{"formula": "trigonal germanium", "sg": "P-3m1, trigonal", "case": "substitutional Al impurity (AlGe), 1 in every 36 substituted", "xc": "PET-OMAD-S (machine-learned potential)", "substitutional energy [eV]": 0.17}
{"formula": "tetragonal Au4Ti(110) slab", "sg": "I4/m, tetragonal", "case": "4.6 Å thick film", "xc": "LDA", "N(E) within ~0.2 eV of EF [states/eV per atom]": 0.876}
{"formula": "tetragonal ordered InTe0.5Se0.5", "sg": "P4/mmm, tetragonal", "xc": "GGA-PBE", "bulk elastic modulus [GPa]": 44}
{"formula": "hexagonal W2TaN3", "sg": "P-6m2, hexagonal", "xc": "GGA-PBE", "N(E) within ~0.4 eV of EF [states/eV per atom]": 0.457}
{"formula": "hexagonal WTaSe4", "sg": "P-6m2, hexagonal", "case": "neutral Ta-site vacancy (VTa), pure-element reservoirs, 24-atom supercell", "xc": "PET-MAD-S 1.6 (machine-learned potential)", "remark": "doubtful: it includes the strain energy of another functional's geometry", "energy of formation [eV]": 4.22}
{"formula": "monoclinic PtNiCo4Fe6", "sg": "C2/m, monoclinic", "xc": "GGA-PBE", "total magnetic moment per atom [Bohr magnetons per atom]": 1.99}
{"formula": "cubic strontium fluoride(311) slab", "sg": "Fm-3m, cubic", "case": "10.6 Å thick film", "xc": "GGA-PBEsol", "remark": "doubtful: it includes the strain energy of another functional's geometry", "γ_surf [J m⁻²]": 0.83, "expt.": "SrF2 (fluorite, Fm-3m): surface energy = 0.42 J/m² (controlled cleavage)"}
{"formula": "orthorhombic tungsten diphosphide", "case": "neutral P-site vacancy (VP) (5-fold site), 36-atom simulation cell", "xc": "GGA-PBE", "N(E) within ~0.4 eV of EF [states/eV per atom]": 0.335}
{"formula": "CoNi3Ge2Si2", "sg": "Pm", "case": "Ga substituting for Ge (6-fold site), 12.5% Ga", "xc": "r²SCAN+rVV10", "N(E) within ~0.4 eV of EF [states/eV per atom]": 0.289}
{"formula": "Sb2SSeTe", "sg": "R3m", "xc": "PET-MAD-S 1.6+D3(BJ) (machine-learned potential)", "bulk elastic modulus [GPa]": 37}
{"formula": "Pb3SnS2Se2", "case": "freestanding sheet", "xc": "HSE", "remark": "doubtful: it includes the strain energy of another functional's geometry", "ΔE_mix vs. isostructural 2D Sn2SSe and 2D Pb2SSe [meV atom⁻¹]": 1.135}
{"formula": "L10 CuNi(110) slab", "case": "13.8 Å thick film", "xc": "PET-OMat-S (machine-learned potential)", "γ_surf [J m⁻²]": 2.04}
{"formula": "orthorhombic CuLiBr2(100) slab", "sg": "Pmn2_1, orthorhombic", "case": "8.0 Å thick film", "xc": "HSEsol", "ionization energy [eV]": 6.41}
{"formula": "Nb", "sg": "Im-3m", "case": "(111) surface, 5.7 Å film", "xc": "rev-vdW-DF2", "work function Φ [eV]": 3.86, "expt.": "work function = 4.36 eV (bcc, single crystal, (111) face)"}
{"formula": "hexagonal In2TlNaC2", "sg": "P-6m2, hexagonal", "case": "Cd-on-Tl substitution (CdTl), 1 in every 4 substituted", "xc": "r²SCAN", "N(E) within ~0.4 eV of EF [states/eV per atom]": 0.272}
{"formula": "hexagonal SnNbS2", "sg": "P6_3/mmc, hexagonal", "case": "O-on-S substitution (OS), 6.25% O-doped", "xc": "r²SCAN", "lattice parameter a [Å]": 3.323, "unit cell dimension c [Å]": 17.47, "doped-site bond distance d_avg, averaged over the 3 nearest neighbours [Å]": 2.085, "per-atom volume change ΔV/V0 [%]": -0.669}